We ran DFT-r2SCAN on orthorhombic RbMgAlH₆ (Imma) and found that its conduction-band effective mass along a is 0.44 m₀, its electron effective mass along c is 0.46 m₀ and its effective mass of electrons along the crystallographic b axis is 0.49 m₀.
When MgMn3CrO8 (Cm) is calculated with r2SCAN+U, the effective mass of electrons along the crystallographic b axis is 1.8 m₀, the electron effective mass at 22° from the normal to the ab plane is 2.2 m₀ and the electron mass 2° off the [101̄] direction is 7.5 m₀.